Simulation summary

According to ωB97X-D3(BJ), the gas-phase abstraction Ru(dmbd)(CO)3 + O → Ru(CH3C(CH2)C(CH2)CH2)(CO)3 + OH (dmbd: 2,3-dimethylbutadiene) has a Hirshfeld partial charge on the Ru atom of the first product of 0.29 e, a length of the new oxygen–hydrogen bond in the second reaction product of 0.98 Å, a Mayer bond order of the new O-H bond in the second product of 0.99 and a q_Hirshfeld(O) in product 2 of -0.17 e.

At the ωB97X-D3(BJ) level, the gas-phase abstraction Ru(cod)(CO)3 + Cl → Ru(cyclo[CH2CH2CHCHCH2CHCHCH])(CO)3 + HCl (cod: 1,5-cyclooctadiene) shows a Hirshfeld partial charge on the Ru atom of the first product of 0.29 e, a length of the new chlorine–hydrogen bond in the second reaction product of 1.28 Å, a Mayer bond order of the new Cl-H bond in the second product of 0.99 and a q_Hirshfeld(Cl) in product 2 of -0.13 e.